LDA run on Pt4Ni4Ga intermetallic, (100) slab, ≈8-Å-thick layer with the outermost Ni substituted by Fe, indices in the ordered crystal's lattice basis finished: density of states within about 0.2 eV of the Fermi level = 1.065 states/eV per atom, spin polarisation near the Fermi level = -43.67 %, largest spin moment on one atom = 2.879 μB
PBEsol run on Au3Ag2In2 intermetallic (space group C2/m, #12), (110) face, 7.6 Å thick film finished: density of states within about 0.2 eV of the Fermi level = 0.325 states/eV per atom
HSE06 run on silver chromium telluride AgCrTe2 (space group R-3m, #166), (10-10) face, 4.5 Å thick film finished: density of states within about 0.2 eV of the Fermi level = 0.251 states/eV per atom, spin polarisation near the Fermi level = 63.78 %, largest spin moment on one atom = 4.083 μB
r2SCAN run on Cr5Ir (space group P4/mmm), (110) surface, 4.0 Å film (remark: doubtful) finished: density of states within about 0.2 eV of the Fermi level = 0.829 states/eV per atom, spin polarisation near the Fermi level = 49.46 %, largest spin moment on one atom = 2.864 μB
HSEsol run on Hf5TiN5 (space group C2/m), (100) surface, 14.1 Å film finished: density of states within about 0.2 eV of the Fermi level = 0.314 states/eV per atom
BEEF-vdW run on Ru2CuAl3 intermetallic (space group Cmmm, #65), (010) face, 18.7 Å thick film finished: density of states within about 0.2 eV of the Fermi level = 0.370 states/eV per atom
r2SCAN+SOC run on Ta5Ru6Pt intermetallic (space group Immm, #71), (001) face, 6.3 Å thick film finished: density of states within about 0.2 eV of the Fermi level = 0.837 states/eV per atom
r2SCAN+SOC run on NbRuRhAl intermetallic (space group P4mm, #99), (110) face, 8.5 Å thick film finished: density of states within about 0.2 eV of the Fermi level = 0.531 states/eV per atom
HISS run on ThSi2-type YSi2 (space group I41/amd), (110) surface, 5.5 Å film finished: density of states within about 0.2 eV of the Fermi level = 0.309 states/eV per atom
MS-PBEl run on PdHg intermetallic (space group P213, #198), (110) face, 11.0 Å thick film finished: density of states within about 0.2 eV of the Fermi level = 0.365 states/eV per atom
HSE06 run on Ta4Nb intermetallic (space group I4/m, #87), (001) face, 6.6 Å thick film finished: density of states within about 0.2 eV of the Fermi level = 0.820 states/eV per atom
r2SCAN run on iridium boride IrB3 (space group P-6m2, #187), (11-20) face, 8.7 Å thick film finished: density of states within about 0.2 eV of the Fermi level = 0.385 states/eV per atom